[rev-vdW-DF2] HCOOH(ads) → HCO(ads) + OH(ads) on F-covered Mo(321), initial F coverage 10.8 atoms nm⁻², surface cell area 1.11 nm² (remark: this method missed its lab check on clean surfaces' barriers; any barrier to entering the layer is left out): Ea,app (from the gas-phase reactant) = -0.23 eV
[r2SCAN+rVV10//rev-vdW-DF2] HCOOH(ads) → HCOO(ads) + H(ads) on Ru(10-15) with 2.2 nm⁻² of preadsorbed trimethylenemethane, 1.35 nm² cell, tmm: trimethylenemethane (remark: the same calculation in rev-vdW-DF2 missed its lab check on clean surfaces' barriers; the layer has a lower arrangement that the search missed; the barrier may be too high, as the path starts above the reactants' lowest state; counts from the reactant's rearranged layer; the top may be too high, as its layer is in a higher form than the reactant's; the search may have missed a lower arrangement of the layer; any barrier to entering the layer is left out): Ea,app (from the gas-phase reactant) = -0.70 eV